Hf₂CrRh (P4/mmm, no. 123) / r²SCAN / magnetization M 0.27 μ_B/atom
Zr₃Te₂Se (R32, no. 155) / vdW-DF3-opt2 / volume 22.6 Å^3/atom
BaCaSeS (P1, no. 1) / r²SCAN-L / calculated VBM–CBM gap 2.19 eV
Y2Al (I4/mcm) / r²SCAN / E_f -0.28 eV per atom
Rb₂NbSeI₂Br₃ (Fmm2, no. 42) / r²SCAN / E_f -1.43 eV per atom
InB₄P₅ (R3m, no. 160) / r²SCAN+SOC / calculated VBM–CBM gap 0.00 eV
rocksaline MgMoN₂, +4.5% (101̄0) biaxial strain, out-of-plane dimension fixed / PET-OMAD-S (machine-learned potential) (remark: without LO-TO splitting) / highest optical phonon frequency at Γ 709 cm-1
LaCu₂ZnHg (F222, no. 22) / TM / near-Fermi-level density of states (DOS, window half-width ≈ 0.4 eV) 0.595 states/eV per atom
BaCdF₄ (Cmcm, no. 63) / PBEsol (remark: without LO-TO splitting) / highest optical phonon frequency at Γ 525 cm-1
Mo₂TiS₃Se₃ (R3, no. 146), in the unit cell of Zr₂TiS₃Se₃ / rVV10 / maximum site-projected spin moment 1.460 Bohr magnetons
Ge₆SiC (R3m, no. 160), -0.5% [0001] uniaxial strain / r²SCAN / near-Fermi-level density of states (DOS, window half-width ≈ 0.2 eV) 0.059 states/eV per atom / ΔE vs. the undeformed cell 0.311 meV/atom / stress along the uniaxial loading direction (positive for tension) -0.983 GPa
Sc₃GeTe₂ (Immm, no. 71) / r²SCAN / ρ 5.316 g/cm3 / average nearest-neighbour interatomic distance 2.789 Å / unit cell dimension a 4.058 Å / lattice parameter b 5.734 Å / lattice constant c 12.42 Å / ⟨dNN⟩ (Ge site, 6-fold coordination) 2.753 Å
FeS (iron monosulfide) (P4/nmm, no. 129), +2% [100] uniaxial strain / r²SCAN / near-Fermi-level density of states (DOS, window half-width ≈ 0.2 eV) 0.444 states/eV per atom / average electron speed at the Fermi level 3.586 10⁵ m/s
Mg2Hg2Se3Te (P3m1), +1% biaxial strain in the (0001) plane / r²SCAN / ΔE vs. the undeformed cell 1.431 meV/atom / mean in-plane stress (negative in compression) 0.766 GPa
InAl₂NP₂ (Imm2, no. 44) / PET-OMat-S (machine-learned potential) (remark: without LO-TO splitting) / highest optical phonon frequency at Γ 694 cm-1
L10 NiFe (P4/mmm), +3.6% shear strain between [001] and [100] / MACE-MPA-0 (machine-learned potential) / lowest zone-centre optic mode frequency (negative when imaginary) 163.8 cm-1